When SiMe2(NMe2)2 adsorbed on bare β-Mo2N(001) (coverage 0.69 per nm², intact) is calculated with r2SCAN+rVV10 (remark: the surface is metastable, as it has a lower form), the q_ads (Bader, net) is -0.09 e and the ΔWF on adsorption is -1.15 eV.